Calculations on HfNi2Ti in No. 11 with SevenNet-l3i5 (machine-learned potential) yield a heat of formation of -0.51 eV atom⁻¹. Calculations on BeOSe in No. 198 with HSE yield a heat of formation of -0.68 eV atom⁻¹. Calculations on HfRuSc4 in No. 123 with GGA-PBEsol yield a heat of formation of -0.20 eV atom⁻¹. With LDA, we obtain for Ba2SrBi2 in P-3m1 a heat of formation of -0.94 eV atom⁻¹. With r2SCAN+D3(BJ)-ATM, we obtain for Bi2O7Si2 in No. 12 a heat of formation of -2.27 eV atom⁻¹. Calculations on HfNTi in No. 12 with MS-B86bl (remark: doubtful: it includes the strain energy of another functional's geometry) yield a heat of formation of -1.19 eV atom⁻¹. Calculations on IrLu5O12Sc in No. 1 with r²SCAN yield a heat of formation of -3.23 eV atom⁻¹. Calculations on Ge2Pd7Sc in No. 139 with r2SCAN+SOC (remark: doubtful: it includes the strain energy of another functional's geometry) yield a heat of formation of -0.66 eV atom⁻¹. With PET-OMat-S (machine-learned potential), we obtain for Al2Co3NiPtTi3 in No. 8 a heat of formation of -0.58 eV atom⁻¹. With SCAN+rVV10, we obtain for In3N8Sc5 in No. 99 (remark: doubtful: it includes the strain energy of another functional's geometry) a heat of formation of -1.39 eV atom⁻¹. With OFR2, we obtain for Pt3RhSc3 in No. 148 (remark: doubtful: it includes the strain energy of another functional's geometry) a heat of formation of -1.12 eV atom⁻¹. Calculations on HfNi8 in I4/mmm with MS1 (remark: doubtful: it includes the strain energy of another functional's geometry) yield a heat of formation of -0.17 eV atom⁻¹. Calculations on AgPtZn7 in No. 42 with HSE yield a heat of formation of -0.19 eV atom⁻¹. With GGA-PBEsol, we obtain for HgMgS4Zn2 in No. 160 a heat of formation of -0.79 eV atom⁻¹. Calculations on La8P4Se3 in No. 12 with BEEF-vdW yield a heat of formation of -1.67 eV atom⁻¹. With r²SCAN, we obtain for MoReS3Te in No. 6 (remark: doubtful: it includes the strain energy of another functional's geometry) a heat of formation of -0.50 eV atom⁻¹. Calculations on Sb2Ga2O4SeS in I4mm with HSE yield a heat of formation of -1.15 eV atom⁻¹. With GGA-PBEsol, we obtain for TlSe-type GaInTe2 a heat of formation of -0.27 eV atom⁻¹. With GGA-PBEsol, we obtain for In2Ni2Sr in No. 12 a heat of formation of -0.27 eV atom⁻¹. Calculations on MnSe4SiTl2 in No. 121 with HSE (remark: not the ground state) yield a heat of formation of -0.66 eV atom⁻¹. Calculations on IrNi2 in I4/mmm with MACE-MPA-0 (machine-learned potential) yield a heat of formation of 0.06 eV atom⁻¹. Calculations on AgAuSn in No. 216 with GGA-PBEsol yield a heat of formation of -0.08 eV atom⁻¹. Calculations on AgCs2F6Sc in No. 225 with r²SCAN yield a heat of formation of -3.22 eV atom⁻¹. With HSE, we obtain for Mo2O9Zn3 in No. 11 a heat of formation of -1.80 eV atom⁻¹. With MS0, we obtain for In6Ga4As5P3Sb2 in Cm (remark: doubtful: it includes the strain energy of another functional's geometry) a heat of formation of -0.20 eV atom⁻¹. Calculations on CoNiTiZn in No. 119 with SCAN+rVV10 (remark: doubtful: it includes the strain energy of another functional's geometry) yield a heat of formation of -0.38 eV atom⁻¹. With GGA-PBEsol, we obtain for Hg2Se3Te2Zn3 in No. 160 a heat of formation of -0.36 eV atom⁻¹. With LDA, we obtain for CoTi2 in No. 227 (remark: doubtful: it includes the strain energy of another functional's geometry) a heat of formation of -0.31 eV atom⁻¹. Calculations on C40 titanium disilicide in No. 180 with r2SCAN-L (remark: doubtful: it includes the strain energy of another functional's geometry) yield a heat of formation of -0.41 eV atom⁻¹. In experiments on TiSi2 (orthorhombic, Fddd), the formation enthalpy is -42.9 kcal/mol. With r²SCAN, we obtain for MnGe in P6/mmm a heat of formation of -0.11 eV atom⁻¹. With r²SCAN, we obtain for Al2MoRh3 in No. 123 a heat of formation of -0.81 eV atom⁻¹. With r²SCAN, we obtain for GeSe4SiTe6Y12 in No. 12 a heat of formation of -1.71 eV atom⁻¹.